crystal & symmetry & system & functional & remark & result \\
\hline
monoclinic Nb$_{2}$PdS$_{4}$Se$_{2}$ & C2/m & uniaxial strain ε = +1% along [010] & r²SCAN+D3(BJ) & - & minimum optical phonon frequency ω$_{min}$ at the Γ point (imaginary modes negative) 78.33 cm⁻¹ \\
tetragonal LaO$_{2}$SeY & I4mm & - & GGA-PBEsol & - & relative permittivity ε$_{r}$ (electronic contribution, averaged over directions) 6.325; n$_{avg}$ (long-wavelength limit, mean over directions) 2.515; Δn (n$_{e}$ − n$_{o}$) -0.227 \\
NaCdPS4 & I-4 & - & GGA-PBEsol & - & cell volume per atom 26.1 Å³/atom \\
monoclinic Ba$_{3}$Ca$_{3}$SSe$_{5}$ & Cm & - & HSE & - & calculated E$_{g}$ 2.80 eV \\
HfZrSnSe6 & P312 & - & HSE12s & - & calculated min. direct gap 0.951 eV \\
trigonal Ge$_{2}$Se$_{10}$Sn$_{3}$ & P$\bar{3}$m1 & - & r²SCAN+rVV10 & doubtful: it relaxed to a cell whose proportions differ from the given one's by over 8%; without LO-TO splitting & highest-frequency Γ mode without LO–TO splitting 285 cm⁻¹ \\
tetragonal BaPtSn$_{3}$ intermetallic & I4mm & - & optB86b-vdW & - & N(E) within ~0.4 eV of E$_{F}$ 0.352 states/eV per atom \\
rhombohedral lutetium bismuth oxide (LuBiO$_{3}$) & R$\bar{3}$ & - & r²SCAN & doubtful & c-axis lattice parameter 14.68 Å \\
Rb2LuScS4 & P-3m1 & - & optB86b-vdW & - & m$_{e}$* 0.75 m_e \\
rhombohedral BGa$_{2}$InP$_{4}$ & R3m & - & HSE & - & cell volume per atom 19.4 Å³/atom \\
orthorhombic calcium peroxide & Immm & - & r²SCAN & - & cell volume per atom 12.7 Å³/atom \\
rhombohedral CN$_{5}$Ta$_{6}$ & R32 & - & HSE & - & cell volume per atom 10.8 Å³/atom \\